formula	space group	theory	V/N [Å³ per atom]
NbS2F2	P-1	rev-vdW-DF2	16.7